Calculated properties

compound  space group  system  functional  remark  cell volume per atom [Å³/atom]
Ga5P3As2  C2  -1% biaxial strain in the (010) plane  GGA-PBEsol  -  20.8
SnGe2Si2  Imm2  -  r²SCAN  -  23.8
ZrTiCoSi2  I-4m2  -  SevenNet-l3i5 (machine-learned potential)  -  15.3
Ga7N2P5  I-4m2  -  r²SCAN  -  17.4
Co2TiSi2  I4/mmm  -  MS1  -  12.5
Cu4BeZnGe2Se6Te2  Pm  -  BEEF-vdW  -  23.7
Mg3Hg5S8  R3m  -  r²SCAN  -  24.8
Co4NiSi5  P4/m  -  GGA-PBEsol  -  10.5
Fe3CoMn2  C2/m  -  GGA-PBEsol  doubtful  10.4
MoCu  Pmma  -  GGA-PBEsol  -  13.4
ScInTe2  P-3m1  -  r²SCAN  -  31.5
Sr2BO3Br  P321  -  MACE-MPA-0 (machine-learned potential)  -  22.7
Cr3AgSe8  C2/m  spins ferromagnetic  r²SCAN  -  23.9
BaCa2NP  P4/mmm  at 4.5 GPa  HSE12s  -  22.9
Hg2MgZn3S6  Pm  -  PET-OMat-S (machine-learned potential)  -  22.8
Ag2SiSe3  Cc  -  PET-OMat-S+D3(BJ) (machine-learned potential)  -  22.7